First-principles data

With r2SCAN meta-GGA, we obtain for Ca2Au3Ge (calcium gold germanide) (space group Pmm2, no. 25) a gold 5d occupation number per atom of 9.8, a band center ε_5d − E_F of occupied Au states of -4.68 eV, a germanium 4s occupation number per atom of 1.7, a band center ε_4s − E_F of occupied Ge states of -8.60 eV, a germanium 4p occupation number per atom of 3.5 and a band center ε_4p − E_F of occupied Ge states of -2.76 eV.